compound  space group  method  result
K$_3$Cu$_3$Sb$_2$  R$\bar{3}$m  HSE06  computed least direct gap 1.82 eV; density 3.92 g/cm³
Li$_2$(BF$_4$)F  P$\bar{4}$2m  PBE  net moment 0.00 μB/atom